Simulation summary

## Mg2Zn3Se2Te3 (space group R3m), (11-20) surface, 4.3 Å film
DFT (r2SCAN) results
calculated smallest direct gap: 2.687 eV

## Ga₆Se₅S (space group Cm, no. 8)
rVV10 results
calculated smallest direct gap: 0.429 eV